First-principles data

crystal, symmetry, case, functional, film thickness t between the outermost non-hydrogen atom centers [Å], closest contact distance among atoms other than hydrogen [Å]
Sn3Ge2Si, I-4m2, "(100) surface, 6.5 Å film, hydrogen-capped", r2SCAN, 4.265, 2.588
(001)-oriented monoclinic Ge2Si5 surface, "C2/m, #12", 17.6 Å layer with hydrogen surface passivation, HSE06, 16.70, 2.350
(10-10)-oriented trigonal Ge2Si surface, "P-3m1, #164", 3.4 Å layer with hydrogen surface passivation, HSE06, 2.270, 2.338
hexagonal diamond Si, P63/mmc, "(10-11) surface, 4.4 Å film, hydrogen-capped", HSE06, 3.511, 2.314